Simulation summary

Task: estimate the DFT-PBEsol result for BaPbF6(11-20) surface (R-3) (7.4 Å thick film).
Answer: surface energy 0.16 J/m^2

Q: What does EAM (force field) give for Ti2Mo3(100) surface (C2/m) (19.0 Å thick film)?
A: The surface energy is 1.69 J/m^2.

Q: What does PET-OMAD-S (machine-learned potential) give for Pd5AuIn6(001) surface (P2/m) (14.0 Å thick film) (remark: doubtful)?
A: The surface energy is 0.82 J/m^2.

Q: What does DFT-PBEsol give for Ir5Rh4Co(101) surface (P4/mmm) (10.6 Å thick film)?
A: The surface energy is 3.02 J/m^2.

Task: estimate the MACE-MPA-0+D3(BJ) (machine-learned potential) result for the (001) surface of SmRhO3 (Pnma) (5.3 Å film).
Answer: surface energy 1.65 J/m^2

Q: What does DFT-r2SCAN give for Sr3As2(100) surface (Immm) (9.1 Å thick film)?
A: The surface energy is 0.76 J/m^2.

Q: What does DFT-r2SCAN give for Ta2Co3Si(10-10) surface (P63/mmc) (4.2 Å thick film)?
A: The surface energy is 3.26 J/m^2.

Task: estimate the DFT-PBEsol result for PdAuIn2(10-10) surface (P-3m1) (3.6 Å thick film).
Answer: surface energy 0.86 J/m^2

Q: What does SevenNet-l3i5 (machine-learned potential) give for CrTiCN(100) surface (P4mm) (10.3 Å thick film)?
A: The surface energy is 2.32 J/m^2.

Q: What does WC give for the (001) surface of CsAlSe2 (C2/c) (5.5 Å film) (remark: doubtful: it includes the strain energy of another functional's geometry)?
A: The surface energy is 0.41 J/m^2.

Q: What does DFT-r2SCAN give for the (010) surface of Cs2Tl3Cl5 (C2/m) (4.6 Å film)?
A: The surface energy is 0.12 J/m^2.

Task: estimate the DFT-r2SCAN result for w-InN(10-10) surface (9.2 Å thick film).
Answer: surface energy 1.42 J/m^2

Q: What does DFT-r2SCAN give for Rb2KRhF6(110) surface (Fm-3m) (6.3 Å thick film)?
A: The surface energy is 0.34 J/m^2.

Task: estimate the PET-OMat-S (machine-learned potential) result for BaHfAs2(11-20) surface (R-3m) (4.0 Å thick film).
Answer: surface energy 0.48 J/m^2

Q: What does optB88-vdW give for LaAuCuGa2(110) surface (P4/nmm) (4.3 Å thick film) (remark: doubtful: it includes the strain energy of another functional's geometry)?
A: The surface energy is 1.26 J/m^2.

Q: What does DFT-r2SCAN give for the (11-20) surface of Ca2Cu2AsSb (P-6m2) (8.6 Å film)?
A: The surface energy is 0.95 J/m^2.

Q: What does r²SCAN+rVV10 give for Y2PdAuAl4(010) surface (Amm2) (4.3 Å thick film)?
A: The surface energy is 1.66 J/m^2.

Q: What does optB86b-vdW give for Pd5Te(110) surface (C2/m) (9.2 Å thick film) (remark: doubtful: it includes the strain energy of another functional's geometry)?
A: The surface energy is 1.31 J/m^2.

Q: What does EAM (force field) give for the (100) surface of Pt5Au4 (I4/mmm) (8.5 Å film)?
A: The surface energy is 1.17 J/m^2.

Q: What does r²SCAN+SOC give for Sr2PdAuIn4(010) surface (Amm2) (9.1 Å thick film) (remark: doubtful: it includes the strain energy of another functional's geometry)?
A: The surface energy is 0.89 J/m^2.

Q: What does r²SCAN+SOC give for Pt4Pd3(010) surface (Immm) (7.8 Å thick film) (remark: doubtful: it includes the strain energy of another functional's geometry)?
A: The surface energy is 1.90 J/m^2.

Q: What does DFT-HSE06 give for rutile VO2(110) surface (P42/mnm) (12.8 Å thick film) (remark: doubtful: it includes the strain energy of another functional's geometry)?
A: The surface energy is -0.11 J/m^2.

Q: What does DFT-PBEsol give for CdHgZnTe3(11-20) surface (P3m1) (6.7 Å thick film)?
A: The surface energy is 0.25 J/m^2.

Task: estimate the optB88-vdW result for the (100) surface of LaZr2Ir2 (I4/mmm) (4.5 Å film) (remark: doubtful: it includes the strain energy of another functional's geometry).
Answer: surface energy 1.60 J/m^2

Q: What does DFT-PBEsol give for Au4Ag3Sn2(110) surface (C2/m) (7.7 Å thick film)?
A: The surface energy is 0.87 J/m^2.

Q: What does DFT-r2SCAN give for Sr6SiSn2(10-10) surface (P-62m) (22.4 Å thick film)?
A: The surface energy is 0.64 J/m^2.

Q: What does DFT-PBEsol give for NiFe(100) surface (P4/nmm) (6.1 Å thick film)?
A: The surface energy is 2.82 J/m^2.

Task: estimate the HSE12 result for YCo2BGe(100) surface (I4mm) (5.6 Å thick film) (remark: doubtful: it includes the strain energy of another functional's geometry).
Answer: surface energy 2.31 J/m^2

Q: What does DFT-PBEsol give for the (101) surface of Sc5Zn4Al (P4/mmm) (9.7 Å film)?
A: The surface energy is 1.68 J/m^2.

Task: estimate the DFT-PBEsol result for KNaCd2Sb2(11-20) surface (P-3m1) (7.2 Å thick film).
Answer: surface energy 0.43 J/m^2

Q: What does r²SCAN+D3(BJ)-ATM give for the (010) surface of Ca2PtAu (Amm2) (7.8 Å film)?
A: The surface energy is 1.07 J/m^2.

Q: What does DFT-PBEsol give for Hf2PdCu2(100) surface (P4/mbm) (3.4 Å thick film)?
A: The surface energy is 2.01 J/m^2.